First-principles data

Q: What does r2SCAN+rVV10 give for Al₂NI in P6̄m2, hexagonal?
A: The volume is 20.7 Å^3/atom.

Q: What does WC give for perovskite-type LaRh₃B (remark: without LO-TO splitting)?
A: The highest phonon wavenumber at q = 0 (without LO–TO splitting) is 486 cm^-1.

Q: What does DFT (LDA) give for CaMgS2 in Imma?
A: The directionally averaged hole effective mass (harmonic mean) is 0.451 m_e.

Task: estimate the DFT-PBEsol result for rock-salt TiC in Fm-3m (remark: without LO-TO splitting).
Answer: highest phonon wavenumber at q = 0 (without LO–TO splitting) 542 cm^-1